transition structure for formation of SiH2ClN(CH3)2 and SiH(CH3)3 via gas-phase ligand exchange of SiH3N(CH3)2 with SiCl(CH3)3, singlet path / ωB97X-D3(BJ) / Si-H distance (breaking bond): 1.58 Å / Si-H Mayer bond order (breaking bond): 0.49 / Si-Cl distance (breaking bond): 2.54 Å / Si-Cl Mayer bond order (breaking bond): 0.47 / Si-Cl distance (forming bond): 2.58 Å / Si-Cl Mayer bond order (forming bond): 0.42